1. ScAu2Zn4 in P42/mnm: r²SCAN field gradient Vzz (Au) 23.6 ×10²¹ V/m², field gradient's asymmetry (Au) 0.59
2. tetragonal PtCo<sub>2</sub>Sc<sub>3</sub> in P4/mmm: r²SCAN field gradient Vzz (Pt) -14.4 ×10²¹ V/m², field gradient's asymmetry (Pt) 0.00
3. monoclinic W<sub>2</sub>LaRbO<sub>8</sub> in C2/m, vanadium at the W position, 4i site at (0.3, 0, 0.07), under the growth conditions most favorable for the defect: r2SCAN with HSE06 band edges formation energy with Fermi level in mid gap 0.83 eV
4. monoclinic Mn<sub>2</sub>CaAsO<sub>4</sub> in C2: r2SCAN+U hole mass (at 7° from a) 0.87 m_e, hole mass (along b) 1.7 m_e, hole mass (at 7° from the normal to the ab plane) 2.5 m_e
5. gadolinium monosilicide/InGaP<sub>2</sub> (001) interface: r2SCAN with HSE06 band edges (remark: this method failed a lab check: a barrier's change between two contacts on one III–V crystal; this method failed a lab check: a barrier's change between two nitrides or other such compounds on Si or Ge; 4f levels left out) electron barrier 0.53 eV, hole barrier 1.21 eV
6. monoclinic AmAuBr<sub>6</sub> in C2/m: r2SCAN+rVV10 shifted to the HSE06 gap direct absorption at 589 nm 6.3 per μm
7. Zr4MnFe3 in P4/mmm: r²SCAN Curie Weiss temperature 815 K
8. orthorhombic In<sub>3</sub>SbS<sub>2</sub> in Pmn2<sub>1</sub>: r2SCAN+rVV10 rms displacement at 298 K (In, a) 0.139 Å, rms displacement at 298 K (In, b) 0.124 Å, rms displacement at 298 K (In, c) 0.148 Å, rms displacement at 298 K (Sb, a) 0.094 Å, rms displacement at 298 K (Sb, b) 0.109 Å, rms displacement at 298 K (Sb, c) 0.095 Å
9. tetragonal Sn<sub>4</sub>Pd<sub>3</sub>IrCa<sub>2</sub> in P-4m2: r²SCAN quadrupole coupling size (Ir) 71.5 MHz, highest NQR line (Ir) 35.8 MHz
10. monoclinic AuRb<sub>6</sub>Br<sub>5</sub> in C2/m: r2SCAN+rVV10 field gradient Vzz (Au) -0.042 ×10²¹ V/m², field gradient's asymmetry (Au) 0.31, quadrupole coupling size (Au) 0.558 MHz, highest NQR line (Au) 0.284 MHz
11. BiIrI6 in C2: r2SCAN+rVV10 quadrupole coupling size (Ir) 47.0 MHz, highest NQR line (Ir) 26.9 MHz
12. monoclinic VSnI<sub>4</sub> in C2/m: r2SCAN + SOC magnetic anisotropy constant 0.050 MJ/m³, magnetic anisotropy energy 0.069 meV per magnetic atom
13. orthorhombic LaV<sub>2</sub>O<sub>9</sub>I in Pbcm, native O interstitial (O<sub>i</sub>): r2SCAN with HSE06 band edges unpaired electrons (charge +1) 1
14. orthorhombic Au<sub>2</sub>Cu<sub>3</sub>Pt in Cmmm: r²SCAN field gradient Vzz (Pt) 9.00 ×10²¹ V/m², field gradient's asymmetry (Pt) 0.08
15. Fe2PdO5 in C2/c: r²SCAN Neel temperature 412 K, slowest magnon speed 7.9 km/s
16. rhombohedral Co<sub>16</sub>TiLa<sub>2</sub> in R3m: r2SCAN + SOC orbital moments (spins along a, Ti) -0.026 μB